crystal	symmetry	theory	result
HfBCl	Cmcm, #63	r2SCAN+rVV10	magnetic moment 0.00 μB per atom
TiNbB$_2$Cl$_2$	P3m1, #156	PBEsol	calculated band gap 0.00 eV